Computed values

* reaction Cu(P(CH3)3)(acac)* → Cu(P(CH3)3)* + acac* on Al-terminated θ-CuAl2(001) precovered with 8.2 O per nm², 1.83 nm² cell, acac: acetylacetonate: harmonic transition-state theory on rev-vdW-DF2 (remark: this method missed its lab check on clean surfaces' barriers; the layer has a lower arrangement that the search missed; the saddle has no imaginary mode on a rigid slab; the surface itself rearranges; counts from the reactant's rearranged layer; the search may have missed a lower arrangement of the layer; any barrier to entering the layer is left out; the saddle is mainly another motion than the bond's breaking) log10 of the reaction probability per collision from the gas (300 °C, if the layer doesn't block it) 0.0
* protolytic elimination of HF from RuO(OH)₂F₂ + H₂O to form RuO(OH)₃F in the gas phase: transition-state theory with Eckart tunneling on ωB97M-V//ωB97X-D3(BJ) (remark: this method missed its lab check on rates) log10 of the rate constant in cm³ molecule⁻¹ s⁻¹ (100 °C, high-pressure limit) -17.4, log10 of the rate constant in cm³ molecule⁻¹ s⁻¹ (200 °C, high-pressure limit) -16.7, log10 of the rate constant in cm³ molecule⁻¹ s⁻¹ (300 °C, high-pressure limit) -16.1, log10 of the rate constant in cm³ molecule⁻¹ s⁻¹ (400 °C, high-pressure limit) -15.7
* AlSb (F-43m) with Ge on 6.25% of the Sb sites (1.1×10²¹ cm⁻³), periodic array of neutral dopants, at the undoped r2SCAN+rVV10 lattice, no spin-orbit coupling: LAK on r2SCAN geometries (remark: not checked against measurements) band velocity relative to the undoped band's (corrected for the array's band folding, at the Fermi surface) 1, spectral weight kept by the unfolded band (at the Fermi surface) 94 %, share of the band on Ge (at the Fermi surface) 7.4 %, share of the band on the replaced atom before doping (at the Fermi surface) 5.3 %
* amorphous In-Ga-Zn oxide (In:Ga:Zn = 2:1:3), O atom (bonded to 4 Zn; 3.78 Å from the defect) at an O vacancy holding two H (charge +2; as one H on metal and a hydroxyl; the missing O was bonded to 2 In and 2 Zn; nearest metals In at 2.1 Å, In at 2.2 Å, Zn at 2.6 Å, Zn at 3.1 Å and Zn at 3.2 Å): HSE06 on r2SCAN geometries (remark: such values missed their lab check; a learned potential made the glass; the sign means little, as η is near 1) quadrupole coupling C_Q of ¹⁷O -1.34 MHz
* a shorted capacitor of polar (Pca21) Hf0.5Zr0.5O2 (001) between Ta-ended TaN(111) electrodes, 8 cation planes thick, ordered alloy, rock-salt TaN strained to fit the film, abrupt single-domain model, polarization counted from cubic fluorite, with 1 O removed for each outermost cation at its top interface, polarized toward the top interface: HSE06 band edges on the r2SCAN+rVV10 line-up (remark: this method missed its lab check; an electrode reconstructed) electron barrier (interface that the polarization points away from) 1.36 eV, electron barrier (interface that the polarization points toward) 0.92 eV, hole barrier (interface that the polarization points away from) 4.38 eV, hole barrier (interface that the polarization points toward) 4.83 eV
* gaseous Mo(SiH3O)(acac)2(OH), acac: acetylacetonate: ωB97X-D3(BJ) dipole moment 4.51 D
* HfO2 [Pca21], Y on Hf's site next to a vacancy of O, charge 0, spin 1/2, on the O site with 3 Hf at a mean 2.10 Å, about C1 symmetry, nucleus: O with 4 Hf at 2.09 to 2.33 Å, 2.2 Å from the atom with the most spin: PBEsol on HSE06 geometries (remark: the electron may be partly the host's own) isotropic ¹⁷O hyperfine coupling a -13.4 MHz, axial ¹⁷O hyperfine coupling b (A∥ = a + 2b) -4.45 MHz, net spin on the atom (in its Voronoi cell) 0.071 electrons
* reaction AlH3(N(CH3)3)* → AlH3* + N(CH3)3* on Al-terminated Al3Ti(110) precovered with 15.0 F per nm², 1.4 nm² cell: optB88-vdW//rev-vdW-DF2 (remark: the same calculation in rev-vdW-DF2 missed its lab check on clean surfaces' barriers; the surface itself rearranges; the layer rearranges into a lower form than its reference; an adsorbed state may be short-lived; it may split as it lands; counts from the reactant's rearranged layer; may include a further rebuilding of the surface) activation barrier from the adsorbed reactant 1.39 eV
* anatase TiO₂(001) with a terminal hydroxyl coverage of 4.7 OH/nm², reaction OH* + H2O2 → OOH* + H2O (surface group's replacement), 1.28 nm² cell: transition-state theory on HSE06-D3(BJ)//r2SCAN+rVV10 (remark: not checked against measurements; a higher saddle may lie on the way; the products lie above the transition state) log10 of the rate of crossing the barrier in s⁻¹ (from the gas at 1 Torr, per free site, 100 °C) -0.3, log10 of the rate of crossing the barrier in s⁻¹ (from the gas at 1 Torr, per free site, 200 °C) -0.1, log10 of the rate of crossing the barrier in s⁻¹ (from the gas at 1 Torr, per free site, 300 °C) 0.1, log10 of the rate of crossing the barrier in s⁻¹ (from the gas at 1 Torr, per free site, 400 °C) 0.3, log10 of the rate constant of crossing the barrier in s⁻¹ (from the adsorbed state, 100 °C) 1.6, log10 of the rate constant of crossing the barrier in s⁻¹ (from the adsorbed state, 200 °C) 4.0
* bixbyite indium oxide [Ia3̄], Ni on the In site, S6-symmetric In site, charge -1, 2 unpaired electrons, no free-carrier scattering, 1e20 defects/cm³: PBEsol (partly with r2SCAN force constants) + T-matrix and Boltzmann transport (remark: the same calculation in r2SCAN missed its lab check on dopants that give free carriers; the defect's scattering is probably a little low; leaves out scattering by the defect's spin or reorientation) lattice thermal conductivity at 200 K 20.7 W/(m K), lattice thermal conductivity at 400 K 8.93 W/(m K), lattice thermal conductivity at 600 K 5.96 W/(m K)
* layered hexagonal (held flat) AlN with Ca on 16.7% of the cation sites and Hf on 16.7% of the cation sites, clamped to the wurtzite phase's (0001) plane at -1% biaxial strain, one quasi-random Al32Ca8Hf8N48 cell: r2SCAN (remark: the same calculation in HSE06 missed its lab check) calculated band gap (counting any defect levels) 1.83 eV
* (0001) face of hexagonal-phase La₂O₃ after hydroxylation, with OH at an areal density of 10.0 nm⁻², surface O atom (bonded to H and 2 La; accepting an H bond from O; 0.1 Å below the adsorbate-free surface's top heavy atom) beside reacted SiH2I2 (split into H2ISi (on O) and I (on La)), coverage 0.83 per nm²: r2SCAN ΔSCF on r2SCAN+rVV10 geometries (remark: its lab check passed, but had no case like this; one of several forms of this termination; the surface is metastable, as it has a lower form; the substrate's O line converged slowly; other products may be lower) initial-state part of the O 1s shift (relative to the substrate's own line) 0.98 eV
* non-crystalline In–Ga–Zn oxide with [In]:[Ga]:[Zn] = 3:1:1, O atom (bonded to 3 In and 1 Zn; 3.02 Å from the defect) at an O vacancy (charge 0; the missing O was bonded to 3 In and 1 Zn; nearest metals In at 2.0 Å, In at 2.1 Å, Zn at 2.5 Å, In at 2.7 Å and Zn at 2.9 Å): HSE06 on r2SCAN geometries (remark: such values missed their lab check; a learned potential made the glass; it may ionize in a larger cell) quadrupole coupling C_Q of ¹⁷O 2.65 MHz
* the reaction Cu(P(CH3)3)Cp(g) + 2 AlH3(N(CH3)3)(g) → CuAl(s) + AlCp(g) + 2 N(CH3)3(g) + P(CH3)3(g) + 3 H2(g): rev-vdW-DF2 (remark: this method missed its lab check, putting depositions too far uphill) electronic reaction energy -0.04 eV, reaction free energy with each gas at 1 bar (200 °C) -2.53 eV, reaction free energy with each gas at 1 bar (300 °C) -3.00 eV, reaction free energy with each gas at 1 bar (400 °C) -3.48 eV
* Si-terminated bare CoSi₂(111) surface (outermost trilayer Si-Co-Si), Al atom (bonded to 3 N, and to Co of the surface) of intact adsorbed Al(NMe2)3, coverage 0.91 per nm²: PBEsol ΔSCF on r2SCAN+rVV10 geometries (remark: its lab check passed, but had no case like this; its calibration, in a metal, may not carry over) core-level Al 2p3/2 binding energy (from the Fermi level, calibrated to one measured line) 73.14 eV
* TS2 of water-mediated Si-N bond cleavage in the SiF₃-NHSiH₃ cluster (silicon nitride model) in aqueous solution, 6 further explicit waters, in pure water, associative path; at this point: H transfer: ωB97M-V/SMD//B3LYP-D4 Si-N Wiberg bond order (bond to the leaving group) 0.61, intrinsic atomic orbital charge on the central Si 1.98 e, intrinsic atomic orbital charge on the leaving N -1.08 e
* amorphous Ga2O3, O atom (neighbours Ga at 1.84 Å (which has 4 O), Ga at 1.88 Å (5 O), Ga at 1.89 Å (4 O)), defect-free, quenched sample 5, 1 eV broadening, energy scale calibrated to ZnO's measured peak: r2SCAN with half a core hole (remark: such values missed their lab check; a learned potential made the glass) onset of the O K-edge absorption (where the cross-section reaches 0.25 Mb) 533.66 eV, centroid of the O K-edge absorption (over 528 to 548 eV) 539.28 eV, peak energy of the O K-edge absorption (1st of 3 peaks) 535.8 eV, peak energy of the O K-edge absorption (2nd of 3 peaks) 538.5 eV, peak energy of the O K-edge absorption (3rd of 3 peaks) 544.3 eV
* conversion of adsorbed BH₃ to adsorbed BH₂ plus adsorbed hydrogen on Rh(211) covered beforehand by 1.7 hfac per nm², 1.78 nm² cell, hfac: hexafluoroacetylacetonate: optB88-vdW//rev-vdW-DF2 (remark: not checked against measurements; the layer has a lower arrangement that the search missed; the search may have missed a lower arrangement of the layer) reaction energy (each species adsorbed separately) -0.27 eV
* Si(CH3)(N(CH3)2) adsorbed on W(110): optB88-vdW//rev-vdW-DF2 (remark: the same calculation in rev-vdW-DF2 missed its lab check) formation energy (against CH4(g), SiH4(g), NH3(g) and H2(g)) -0.48 eV
* α-AlF3(11-20), ligand transfer F* + Hhfac → hfac* + HF, which hands hfac to a top Al atom (originally bonded to 5 F), 1.39 nm² cell: r2SCAN+rVV10 length of the new O-Al bond in the product 1.84 Å
* Nb4N3 [I4/mmm], Mg migration by the interstitial mechanism: PBEsol on r2SCAN geometries (remark: not checked against measurements) migration barrier (within the (001) plane) 2.66 eV, migration barrier (in all three dimensions) 3.39 eV, solution energy at the highest saddle (against bulk Mg) 9.44 eV
* the gas-phase dissociation Nb(tBu)Cl4⁻ → NbCl4 + tBu⁻: ωB97M-V//ωB97X-D3(BJ) (remark: not checked against measurements) dissociation energy at 0 K 4.22 eV
* Co_4 cluster on the clean m-WO₃(001) surface, lowest flat-lying form: r2SCAN+rVV10 shortest Co-Co distance within the cluster 2.17 Å, shortest distance to a surface O atom 1.83 Å, net Bader charge on the cluster 2.08 e, net Hirshfeld spin moment on the cluster 8.6 μB, adhesion energy against the free cluster frozen in this shape (positive if bound) 7.36 eV
* niobium trialuminide [I4/mmm], P hopping between interstitial positions, at the highest saddle for diffusion within the (001) plane, P next to 5 Al and 2 Nb, host Al displaced off the lattice sites: r2SCAN Bader charge of P -2.19 e, Bader volume of P 21.9 Å³